Simulation summary

crystal	space group	method	volume per atom [Å3/atom]
As1 Ni2 P1	P-6m2, #187	PET-OMat-S (machine-learned potential)	13
Bi1 Li2 O6 Sb1	R3, #146	PBE	12
Ba1 Ca1 O6 Ti2	P4/mmm, #123	rigid-ion Morse (force field)	12
Hg3 Te4 Zn1	P-43m, #215	PBEsol+D3(BJ)-ATM	32